r2SCAN run on (2/3 CH₃ + 1/3 CCH)/Ge(111) (ε = −1%) finished: surface ionization potential = 3.37 eV